## rhombohedral SnInF₃ in R-3
optB86b-vdW results
V/N: 21.8 Å^3/atom

## alpha-PbO2-type magnesium fluoride, (001) facet
DFT (r2SCAN) results
surface formation energy: 0.90 J/m2

## monoclinic ScNa₃Br₆ in C2/m
r2SCAN+rVV10 results
density ρ: 3.43 g/cm3
energy relative to competing phases: 14 meV atom⁻¹
cohesion energy: 3.50 eV per atom

## +0.6%-strained InP with Cd doping of 1×10¹⁵ cm⁻³
VASP (r2SCAN) results
remark: the next with an even envelope
spacing to the next energy level: 28.2 meV

## tetragonal Ir₄OsNi₃ in P-4m2
DFT (r2SCAN) results
maximum local moment m_max: 0.57 μB
μ_0M_s: 0.23 T
abs(P(EF)): 13 %
FM stabilisation energy against the most favourable competing order: 16 meV per magnetic atom

## triclinic Sn₂TeO₇ in P-1
r2SCAN+rVV10 results
magnetization M: 0.00 μ_B/atom

## rhombohedral aluminum carbide
DFT (r2SCAN) results
magnetization M: 0.00 μ_B/atom

## GaN (3C polytype, 32 µm layer, dopant conc. 2E+15 cm⁻³)
PBE electron-phonon scattering with PBE bands corrected to HSE06, in an energy-diffusion equation results
e⁻ drift velocity at breakdown: 1.19 10⁷ cm/s